KSrRhF6 [P312]
functional: r²SCAN
volume: 16.6 Å³ per atom

SiSSe [C2/m, no. 12], under 4 GPa pressure
functional: rVV10
lowest q = 0 optical phonon frequency ν_opt (minus sign if imaginary): 98.61 cm⁻¹